amorphous Ga-Zn-O with Ga:Zn = 5:1, O atom (bonded to 2 Ga and 2 Zn at 1.81 to 2.25 Å), defect-free, melt-quenched sample 8 by r²SCAN with semicore states (remark: such values missed their lab check; a learned potential made the glass; the sign means little, as η is near 1) => C_Q(¹⁷O) -2.80 MHz
gallium nitride (GaN) (P63mc, No. 186), struck N lattice atom, B4 (wurtzite) structure, knock-on atom with 4 bonds to Ga, 192-atom box at 0 K, knock-on direction [-0.79 -0.21 1 -0.34], 40° from aiming at a first neighbour, Ga atom at forward distance 1.5 Å and lateral offset 1.2 Å, one simulation with 42.8 eV initial kinetic energy by r²SCAN molecular dynamics => kinetic energy of the primary knock-on atom at 2.32 fs 39.53 eV, kinetic energy of the primary knock-on atom at 3.73 fs 34.71 eV, kinetic energy of the primary knock-on atom at 5.2 fs 30.64 eV, kinetic energy of the primary knock-on atom at 7.88 fs 29.74 eV, kinetic energy of the primary knock-on atom at 11.75 fs 25.25 eV, kinetic energy of the primary knock-on atom at 17.07 fs 12.49 eV
aluminum nitride (AlN), substitutional B impurity at the Al site complexed with a substitutional C impurity at the N site, charge +2, spin 1/2, about Cs symmetry, nucleus: Al with 4 N at 1.88 to 1.93 Å, 4.97 Å from the atom with the most spin, mean of 2 alike by DD-PBE0 on HSE06 geometries => spin-up minus spin-down electron count in the atom's Voronoi cell 0.002 electrons
TS2 of the aqueous Si(GeH3)(OH)2-GeH3 + H2O reaction (Si–Ge cleavage, cluster model of SiGe), 6 further explicit waters, in pure water, associative path; at this point: Si-Ge breaks and H transfer by B3LYP-D4/C-PCM => interatomic distance r(Si-Ge) for the bond to the departing group 2.793 Å, absolute value of the imaginary frequency 74 1/cm
Mg-substituted wurtzite ZnS (25% cation-site substitution), fully relaxed, one Zn36Mg12S48 SQS, uniform switching through the layered hexagonal (P6_3/mmc) structure by DFT (r2SCAN) (remark: not checked against measurements) => ferroelectric switching barrier 281.7 meV per formula unit, energy difference between the reversed and initial states at fixed dopant positions 0.1 meV per formula unit
Si adatom on a freestanding WSi2N4 monolayer by rev-vdW-DF2 => thermodynamically stable charge state with the Fermi level at mid-gap 0.00 e
β-Si3N4(0001) with F and NH coverages of 6.0 and 6.0 nm⁻², etch step (*N)2SiF2 + H2O(g) → (*N)SiF2(OH) + *NH (H2O breaking the Si-N back bond; once the site has reacted with 1 HF; the site also has a dative bond to *NH2), in-plane cell area of 1.50 nm² by rev-vdW-DF2//r²SCAN+rVV10 (remark: not checked against measurements) => E_ads of the reactant (negative if bound) -0.37 eV
rock-salt lead selenide, substitutional Ta impurity at the Pb site, Δμi = 0 for all elements, relative to the elemental phases by rev-vdW-DF2 with HSE06 band edges (remark: not checked against measurements) => defect formation energy with EF halfway between the VBM and CBM 0.22 eV, equilibrium charge state for a mid-gap Fermi level 3 e
tetragonal (P42/nmc) HfO2 with C on 1.56% of the anion sites and compensating vacancies on 1.56% of the O sites, stress-free, Hf32CO62 cell by r²SCAN+rVV10 (remark: the tetragonal cell is distorted, and is tetragonal only on average) => mean Bader charge on Hf atoms 2.72 e, mean Bader charge on O atoms -1.37 e, mean Bader charge on C atoms -2.04 e
wurtzite AlN with Sr on 12.5% of the cation sites and Si on 12.5% of the cation sites, stress-free, one quasi-random Al36Sr6Si6N48 cell, uniform polarization reversal through the layered hexagonal structure by r²SCAN+rVV10 (remark: not checked against measurements) => ferroelectric switching barrier 349.0 meV per formula unit, energy difference between the reversed and initial states at fixed dopant positions -12.0 meV per formula unit, spontaneous polarization Ps (half the switched charge along c) 128.4 μC/cm²
zinc-blende ZnS, substitutional Sr impurity at the Zn site, Δμi = 0 for all elements, relative to the elemental phases by hybrid DFT (HSE06) (remark: not checked against measurements) => defect formation energy with EF halfway between the VBM and CBM -0.56 eV, equilibrium charge state for a mid-gap Fermi level 0.00 e, formation energy at the VBM for charge state 0 -0.56 eV
monoclinic hafnium oxide, substitutional F impurity at the O site complexed with a substitutional Sr impurity at the Hf site, charge 0, spin 1/2, on the O site with 3 Hf at a mean 2.08 Å, about C1 symmetry, nucleus: Hf with 7 O at 2.02 to 2.43 Å, 2.03 Å from the atom with the most spin by hybrid DFT (HSE06) (remark: this charge is never the stable one; the isotropic part lacks core polarization) => smallest-magnitude principal value of the ¹⁷⁷Hf hyperfine tensor -23.2 MHz, intermediate-magnitude principal value of the ¹⁷⁷Hf hyperfine tensor -24.1 MHz, largest-magnitude principal value of the ¹⁷⁷Hf hyperfine tensor -26.4 MHz